First-principles data

Crystal & Symmetry & Case & Functional & Remark & Result \\
\hline
wurtzite zinc(II) oxide & P6$_3$mc, hexagonal & point defect Co$_\text{Zn}$, charge state +1, 4 unpaired electrons, free-carrier scattering neglected, defect concentration 1 × 10²⁰ cm⁻³ & HSE06 (partly with r2SCAN force constants) + T-matrix and Boltzmann transport & the same calculation in r2SCAN missed its lab check on dopants that give free carriers; the defect's scattering is probably a little low; leaves out scattering by the defect's spin or reorientation; the change in the bonds probably reaches beyond the atoms calculated & mean defect scattering rate of 1.5 THz phonons 0.40 ns⁻¹; mean defect scattering rate of 2 THz phonons 1.2 ns⁻¹; mean defect scattering rate of 3 THz phonons 17 ns⁻¹; mean defect scattering rate of 4 THz phonons 20 ns⁻¹ \\
beta-silicon nitride & - & point defect Na$_\text{i}$, defect charge +1, concentration 1e20 cm⁻³, carrier-phonon scattering not included & r2SCAN + T-matrix and Boltzmann transport & this method missed its lab check on dopants that give free carriers; the defect's scattering is probably a little low; this method makes the pure crystal's conductivity far too high; rough, as an atom is too loosely held to be harmonic & mean defect scattering rate of 2 THz phonons 0.91 ns⁻¹; mean defect scattering rate of 3 THz phonons 13 ns⁻¹; mean defect scattering rate of 4 THz phonons 9.3 ns⁻¹; mean defect scattering rate of 6 THz phonons 29 ns⁻¹; mean defect scattering rate of 8 THz phonons 81 ns⁻¹; mean defect scattering rate of 12 THz phonons 37 ns⁻¹ \\
indium gallium zinc oxide & R3m, rhombohedral & point defect Al$_\text{Ga}$, ordered approximant, 1×10²⁶ neutral defects/m³ & r2SCAN + T-matrix and Boltzmann transport & this method missed its lab check; the real, disordered material conducts heat much less well & mean defect scattering rate of 1.5 THz phonons 0.27 ns⁻¹ \\
β-silicon carbide & - & vanadium-for-C substitution, charge state +1, 2 unpaired electrons, off-site V resembling a vacancy-interstitial pair, free-carrier scattering neglected, defect concentration 1 × 10²⁰ cm⁻³ & r2SCAN + T-matrix and Boltzmann transport & this method missed its lab check on dopants that give free carriers; the defect's scattering is probably a little low; leaves out scattering by the defect's spin or reorientation & mean defect scattering rate of 2 THz phonons 1.2 ns⁻¹; mean defect scattering rate of 3 THz phonons 18 ns⁻¹; mean defect scattering rate of 4 THz phonons 280 ns⁻¹; mean defect scattering rate of 6 THz phonons 150 ns⁻¹; mean defect scattering rate of 8 THz phonons 230 ns⁻¹; mean defect scattering rate of 12 THz phonons 170 ns⁻¹ \\
wurtzite indium(III) nitride & - & point defect Si$_\text{In}$, defect charge +1, concentration 1e20 cm⁻³, carrier-phonon scattering not included & PBEsol (partly with r2SCAN force constants) + T-matrix and Boltzmann transport & the same calculation in r2SCAN missed its lab check on dopants that give free carriers; the defect's scattering is probably a little low; the host's gap nearly or wholly closes in this functional & mean defect scattering rate of 0.5 THz phonons 0.025 ns⁻¹; mean defect scattering rate of 1 THz phonons 0.39 ns⁻¹; mean defect scattering rate of 1.5 THz phonons 2.0 ns⁻¹; mean defect scattering rate of 2 THz phonons 6.6 ns⁻¹; mean defect scattering rate of 3 THz phonons 39 ns⁻¹; mean defect scattering rate of 4 THz phonons 62 ns⁻¹ \\
alpha-Al2O3 & R-3c & interstitial N, charge +3, no free-carrier scattering, 1e20 defects/cm³ & r2SCAN + T-matrix and Boltzmann transport & this method missed its lab check on dopants that give free carriers; the defect's scattering is probably a little low & mean defect scattering rate of 2 THz phonons 1.6 ns⁻¹; mean defect scattering rate of 3 THz phonons 9.3 ns⁻¹; mean defect scattering rate of 4 THz phonons 37 ns⁻¹; mean defect scattering rate of 6 THz phonons 290 ns⁻¹; mean defect scattering rate of 8 THz phonons 270 ns⁻¹; mean defect scattering rate of 12 THz phonons 250 ns⁻¹ \\
diamond-cubic germanium & Fd$\bar{3}$m, cubic & point defect Ir$_\text{Ge}$, charge state q = 0, spin S = 1/2, defect density 1×10²⁰ cm⁻³ & PBEsol (partly with r2SCAN force constants) + T-matrix and Boltzmann transport & the same calculation in r2SCAN missed its lab check; leaves out scattering by the defect's spin or reorientation; from a small supercell, whose images affect the defect strongly; the host's gap nearly or wholly closes in this functional; sensitive to a small gap between the defect's levels & mean defect scattering rate of 0.5 THz phonons 0.21 ns⁻¹; mean defect scattering rate of 1 THz phonons 5.9 ns⁻¹; mean defect scattering rate of 1.5 THz phonons 140 ns⁻¹; mean defect scattering rate of 2 THz phonons 80 ns⁻¹; mean defect scattering rate of 3 THz phonons 69 ns⁻¹; mean defect scattering rate of 4 THz phonons 22 ns⁻¹ \\
cubic indium(III) oxide & - & point defect Mo$_\text{In}$, C2-symmetric In site, q = +2, 1 unpaired electron(s), no free-carrier scattering, 1×10²⁰ cm⁻³ & PBEsol (partly with r2SCAN force constants) + T-matrix and Boltzmann transport & the same calculation in r2SCAN missed its lab check on dopants that give free carriers; the defect's scattering is probably a little low; leaves out scattering by the defect's spin or reorientation; the force constants are rough; sensitive to a small gap between the defect's levels & mean defect scattering rate of 0.5 THz phonons 0.038 ns⁻¹; mean defect scattering rate of 1 THz phonons 0.61 ns⁻¹; mean defect scattering rate of 1.5 THz phonons 3.1 ns⁻¹; mean defect scattering rate of 2 THz phonons 12 ns⁻¹; mean defect scattering rate of 3 THz phonons 75 ns⁻¹; mean defect scattering rate of 4 THz phonons 77 ns⁻¹ \\
zinc blende aluminium phosphide & F$\bar{4}$3m, cubic & point defect H$_\text{i}$, defect charge -1, concentration 1e20 cm⁻³, carrier-phonon scattering not included & HSE06 (partly with r2SCAN force constants) + T-matrix and Boltzmann transport & the same calculation in r2SCAN missed its lab check on dopants that give free carriers; the defect's scattering is probably a little low; rough, as an atom is too loosely held to be harmonic & mean defect scattering rate of 1 THz phonons 0.74 ns⁻¹; mean defect scattering rate of 1.5 THz phonons 160 ns⁻¹; mean defect scattering rate of 2 THz phonons 260 ns⁻¹; mean defect scattering rate of 3 THz phonons 45 ns⁻¹; mean defect scattering rate of 4 THz phonons 83 ns⁻¹; mean defect scattering rate of 6 THz phonons 42 ns⁻¹ \\
zinc-blende ZnSe & F-43m & Sb on Se's site, charge -1, no free-carrier scattering, 1e20 defects/cm³ & HSE06 (partly with r2SCAN force constants) + T-matrix and Boltzmann transport & the same calculation in r2SCAN missed its lab check on dopants that give free carriers; the defect's scattering is probably a little low; the change in the bonds probably reaches beyond the atoms calculated & mean defect scattering rate of 0.5 THz phonons 0.020 ns⁻¹; mean defect scattering rate of 1 THz phonons 0.57 ns⁻¹; mean defect scattering rate of 1.5 THz phonons 9.6 ns⁻¹; mean defect scattering rate of 2 THz phonons 44 ns⁻¹; mean defect scattering rate of 3 THz phonons 36 ns⁻¹ \\
periclase (magnesia) & - & point defect Na$_\text{i}$, defect charge +1, concentration 1e20 cm⁻³, carrier-phonon scattering not included & r2SCAN + T-matrix and Boltzmann transport & this method missed its lab check on dopants that give free carriers; the defect's scattering is probably a little low & mean defect scattering rate of 2 THz phonons 1300 ns⁻¹; mean defect scattering rate of 3 THz phonons 500 ns⁻¹; mean defect scattering rate of 4 THz phonons 510 ns⁻¹; mean defect scattering rate of 6 THz phonons 330 ns⁻¹; mean defect scattering rate of 8 THz phonons 180 ns⁻¹; mean defect scattering rate of 12 THz phonons 290 ns⁻¹ \\
wurtzite AlN & P63mc & interstitial Au, charge +1, no free-carrier scattering, 1e20 defects/cm³ & HSE06 (partly with r2SCAN force constants) + T-matrix and Boltzmann transport & the same calculation in r2SCAN missed its lab check on dopants that give free carriers; the defect's scattering is probably a little low; rough, as an atom is too loosely held to be harmonic & mean defect scattering rate of 2 THz phonons 21 ns⁻¹; mean defect scattering rate of 3 THz phonons 140 ns⁻¹; mean defect scattering rate of 4 THz phonons 170 ns⁻¹; mean defect scattering rate of 6 THz phonons 130 ns⁻¹; mean defect scattering rate of 8 THz phonons 160 ns⁻¹; mean defect scattering rate of 12 THz phonons 210 ns⁻¹ \\
3C-gallium(III) phosphide & - & point defect Cl$_\text{P}$, charge q = 0, with off-site relaxation of Cl, n$_{def}$ = 1×10²⁰ cm⁻³ & r2SCAN + T-matrix and Boltzmann transport & this method missed its lab check; rough, as an atom is too loosely held to be harmonic & mean defect scattering rate of 0.5 THz phonons 0.18 ns⁻¹; mean defect scattering rate of 1 THz phonons 4.9 ns⁻¹; mean defect scattering rate of 1.5 THz phonons 120 ns⁻¹; mean defect scattering rate of 2 THz phonons 160 ns⁻¹; mean defect scattering rate of 3 THz phonons 76 ns⁻¹ \\
wurtzite gallium(III) nitride & - & point defect B$_\text{i}$, defect charge +1, concentration 1e20 cm⁻³, carrier-phonon scattering not included & PBEsol (partly with r2SCAN force constants) + T-matrix and Boltzmann transport & the same calculation in r2SCAN missed its lab check on dopants that give free carriers; the defect's scattering is probably a little low & mean defect scattering rate of 1 THz phonons 0.14 ns⁻¹; mean defect scattering rate of 1.5 THz phonons 0.84 ns⁻¹; mean defect scattering rate of 2 THz phonons 3.6 ns⁻¹; mean defect scattering rate of 3 THz phonons 53 ns⁻¹; mean defect scattering rate of 4 THz phonons 120 ns⁻¹; mean defect scattering rate of 6 THz phonons 52 ns⁻¹ \\
zinc blende Ge$_{0.5}$Si$_{0.5}$ & F$\bar{4}$3m, cubic & point defect Au$_\text{i}$, ordered host, 1×10²⁰ defects per cm³ in charge state +1, excluding free-carrier scattering & r2SCAN + T-matrix and Boltzmann transport & this method missed its lab check on dopants that give free carriers; the real, disordered material conducts heat much less well; rough, as an atom is too loosely held to be harmonic & mean defect scattering rate of 0.5 THz phonons 0.11 ns⁻¹; mean defect scattering rate of 1 THz phonons 120 ns⁻¹; mean defect scattering rate of 1.5 THz phonons 62 ns⁻¹; mean defect scattering rate of 2 THz phonons 120 ns⁻¹; mean defect scattering rate of 3 THz phonons 89 ns⁻¹; mean defect scattering rate of 4 THz phonons 100 ns⁻¹ \\
sphalerite zinc telluride & - & point defect F$_\text{Te}$, q = +1, F relaxed off-site, no electron–phonon scattering, defect density 1e20 cm⁻³ & r2SCAN + T-matrix and Boltzmann transport & this method missed its lab check on dopants that give free carriers; the defect's scattering is probably a little low & mean defect scattering rate of 0.5 THz phonons 0.91 ns⁻¹; mean defect scattering rate of 1 THz phonons 31 ns⁻¹; mean defect scattering rate of 1.5 THz phonons 75 ns⁻¹; mean defect scattering rate of 2 THz phonons 81 ns⁻¹ \\
beta-gallium(III) oxide & - & point defect Ba$_\text{Ga}$, Ga tetrahedral site, q = -1, defect density 1e20 cm⁻³, without phonon–carrier scattering & r2SCAN + T-matrix and Boltzmann transport & this method missed its lab check on dopants that give free carriers; the defect's scattering is probably a little low & mean defect scattering rate of 1.5 THz phonons 73 ns⁻¹; mean defect scattering rate of 2 THz phonons 280 ns⁻¹; mean defect scattering rate of 3 THz phonons 120 ns⁻¹; mean defect scattering rate of 4 THz phonons 150 ns⁻¹; mean defect scattering rate of 6 THz phonons 120 ns⁻¹ \\